Within ωB97X-D3(BJ), the transition state of the gas-phase reaction Hf(CH3)2Cp2 + SiH3NHSiH3 → Hf(N(SiH3)2)(CH3)Cp2 + CH4 (singlet path; second reactant: a molecular model of an imide bridge; surface modeled: silicon nitride) is found to have a forming H–C bond length of 1.45 Å and a Mayer bond order of the forming H-C bond of 0.45.

the activated complex in the gas-phase protolytic reaction between Al(CH3)3 and N2H4 that yields Al(NH2NH)(CH3)2 and CH4 (on the singlet potential energy surface) was studied in ωB97X-D3(BJ), where its forming H–C bond length equals 1.42 Å and its Mayer bond order of the forming H-C bond equals 0.45.